First-principles data

- monoclinic Sr4LaCo5O15 in C2: r²SCAN+U n(O 2p) per atom summed over filled states 5.0, centroid of the occupied O 2p PDOS (EF = 0) -2.68 eV
- cubic VFeIrZn in F-43m: r²SCAN magnetization M 0.00 μB per atom